Simulation summary

layered hexagonal Al0.67Sc0.33N doped with 8.33 cat% B, held flat, +3% biaxial strain relative to the wurtzite phase's (0001) plane, one Al28Sc16B4N48 SQS cell by HSE06 on r2SCAN+rVV10 geometries (remark: not checked against measurements) -> energy relative to the wurtzite film 121.7 meV per formula unit
layered hexagonal AlN doped with 16.7 cat% Y, held flat, +3% biaxial strain relative to the wurtzite phase's (0001) plane, one Al40Y8N48 SQS cell by HSE06 on r2SCAN+rVV10 geometries (remark: not checked against measurements) -> energy relative to the wurtzite film 216.9 meV per formula unit